Al₃BN₄ (space group P-43m), under biaxial strain of +1% in the (110) plane / PBEsol / static k value: 10.2